crystal	symmetry	system	theory	remark	result
Cl2 I1 K1	P21/c	neutral chlorine-on-iodine antisite (3-fold site), 32-atom supercell	B3LYP	-	computed widest band gap in the vicinity of the Fermi level 3.613 eV; computed energy gap between occupied and unoccupied states 3.613 eV
ordered In0.5Al0.5N	Pmn21	-	PBE	-	formation energy per atom -0.58 eV per atom
Ge1 O4 Pb1	Pmn21	neutral germanium-on-lead antisite, 24-atom cell, chemical potentials of the pure elements	PBE+D3(BJ)	doubtful: it includes the strain energy of another functional's geometry	defect formation enthalpy ΔHf -2.82 eV
FeAsS	P21/c	(001) surface, 7.9 Å film	PBEsol	doubtful	surface formation energy 1.34 J/m2
Au3 Cu1(111) surface	Pm-3m	film thickness 6.9 Å	WC	doubtful: it includes the strain energy of another functional's geometry	surface formation energy 1.11 J/m2
Mn2 Ni1 Pd1	-	(110)-oriented slab, roughly 8 angstroms thick, using the ordered phase's crystallographic axes, outermost manganese atoms replaced by chromium	r2SCAN	-	workfunction 4.37 eV
β-ZrNI	-	ultrathin sheet, 2-layer slab	r²SCAN+rVV10	-	valence band maximum below the vacuum level 5.42 eV
CuAlTe2	I-42d	(110) surface, 4.2 Å film	PBEsol	-	valence band maximum below the vacuum level 5.47 eV
ordered Ga0.8Al0.2P(100) surface	I-4m2	film thickness 3.9 Å	PBE	-	valence band maximum below the vacuum level 5.69 eV
ordered Hf0.5Zr0.5Br2Cl2	P2	-	LDA	doubtful	electron effective mass 3.76 m_e
Al1 Hf1(11-20) surface	P-6m2	film thickness 10.7 Å	r²SCAN+D3(BJ)-ATM	-	surface formation energy 1.63 J/m2
Sc3AlO6	R3	-	PBEsol	doubtful	hole effective mass (harmonic mean over directions) 1.343 m_e